DFT results

* near-interface O vacancy complexed with 2 H atoms at o-Hf0.5Zr0.5O2(100)/a-SiO2, 0.6 angstroms inside the SiO2 (amorphous) from interface 1: TASK (remark: one site in one model; the same calculation in HSE06 missed its lab check) transition level above valence band of orthorhombic Hf0.5Zr0.5O2 (+2/0) 3.28 eV